DFT results

* bare Cu(111) surface, reaction C4H7O2* → C3H7* + CO2 at a full inhibitor layer of butanoic acid (bound by nPrCOOH → C4H7O2* + ½ H2; 6.1 per nm²), surface cell area 1.48 nm²: r2SCAN+rVV10 (remark: this method missed its lab check on layers' densities and losses) kinetic barrier 2.80 eV, reaction energy after desorption of the gaseous product 2.18 eV
* hydroxylated monoclinic ZrO2(-111), with 4.5 bridging OH per nm², carrying the product of O-H* + Ru(cymene)(chd) → O-Ru(cymene)(chd·H)*, reaction Ru(cymene)(chd·H)* + H2 → RuH(cymene)(chd·H)* + H* (with that H on an atom that held the fragment), surface cell area 1.33 nm²: rev-vdW-DF2//r2SCAN+rVV10 (remark: not checked against measurements; a lower path may exist) barrier height measured from the adsorbed state 0.91 eV, apparent barrier (transition state vs. separated reactants) 0.83 eV